DD-PBE0 on HSE06 geometries predicts that the Mo(i) defect in 4H-carborundum [P63mc, No. 186] (4H polytype, charge +3, spin 3/2, about C3v symmetry, nucleus: Mo with 6 C at 2.11 to 2.32 Å and 6 Si at 2.27 to 2.56 Å, part of the defect and with the most spin) (remark: not checked against measurements; the ground state is unsure) has an eQV_zz/h for ⁹⁵Mo of -1.12 MHz.